Computed values

monoclinic Ag2Ga2GeO6 in C2/m, T = 300 K | r2SCAN | intragrain lattice thermal conductivity along a for a grain size of 100 nm 9.8 W m⁻¹ K⁻¹ | κL along b in a single 100 nm grain 9.6 W m⁻¹ K⁻¹ | lattice contribution to the thermal conductivity along c within one grain of size 100 nm 9.7 W m⁻¹ K⁻¹
trigonal Au7P10I in P-31m, T = 600 K | r2SCAN | lattice thermal conductivity (κl) along [100] 1.3 W m⁻¹ K⁻¹ | κL,b 1.3 W m⁻¹ K⁻¹ | κL,c 2.0 W m⁻¹ K⁻¹
HgCdSe2 in P3m1 | r2SCAN with spin–orbit coupling (remark: The undoped crystal's own electrons and holes change the coefficient by 10 μV/K or more up to 10¹⁹ per cm³ at 300 K, up to 10¹⁹ at 600 K and up to 10²⁰ at 900 K, and the second set's often at heavier doping and lower temperature too. Those values, of which some even have their sign reversed, hang on the gap, and on giving electrons and holes the same relaxation time. r2SCAN usually makes a gap too narrow. HSE06 gives these bands a gap of 0.47 eV) | equilibrium electron-hole pair density of the undoped crystal at 300 K 2.9e+17 per cm³ | equilibrium electron-hole pair density of the undoped crystal at 600 K 2e+18 per cm³ | equilibrium electron-hole pair density of the undoped crystal at 900 K 5.7e+18 per cm³
orthorhombic KP in P212121, electrons | r2SCAN with spin–orbit coupling | thermoelectric power (TEP) at 600 K with doping of 1e+18 per cubic centimetre -568 μV/K | thermoelectric power (TEP) at 600 K with doping of 1e+19 per cubic centimetre -371 μV/K | thermoelectric power (TEP) at 600 K with doping of 1e+20 per cubic centimetre -184 μV/K | thermoelectric power (TEP) at 600 K with doping of 1e+21 per cubic centimetre -61 μV/K
tetragonal Ag3Mg2F7 in I4/mmm | r2SCAN (remark: without LO-TO splitting) | maximum zone-center phonon frequency (no LO-TO splitting) 555 cm-1
orthorhombic Ca2InN in Cmcm | r2SCAN with spin–orbit coupling (remark: The undoped crystal's own electrons and holes change the coefficient by 10 μV/K or more up to 10²¹ per cm³ at 300 K, up to 10²¹ at 600 K and up to 10²¹ at 900 K, and the second set's often at heavier doping and lower temperature too. Those values hang on the overlap, and on giving electrons and holes the same relaxation time. r2SCAN can close a real gap. HSE06 gives these bands no gap) | undoped electrical conductivity over relaxation time at 300 K 140 ×10¹⁸ per Ω m s | undoped electrical conductivity over relaxation time at 600 K 140 ×10¹⁸ per Ω m s | undoped electrical conductivity over relaxation time at 900 K 140 ×10¹⁸ per Ω m s
tetragonal HgCdTe2 in P-4m2 | r2SCAN+rVV10 | highest phonon frequency ω_max 157 cm-1 | maximum ωLO(Γ) 156 cm-1 | mean phonon frequency 92 cm-1 | Debye temperature from the first moment of the phonon density of states 177 K | largest phonon band gap 12 cm-1 | ZPE 17.2 meV atom⁻¹
monoclinic SrAg2RuF8 in P2/m | r2SCAN | highest phonon frequency ω_max 623 cm-1 | maximum ωLO(Γ) 623 cm-1 | mean phonon frequency 234 cm-1 | Debye temperature from the first moment of the phonon density of states 449 K | largest phonon band gap 115 cm-1 | ZPE 43.5 meV atom⁻¹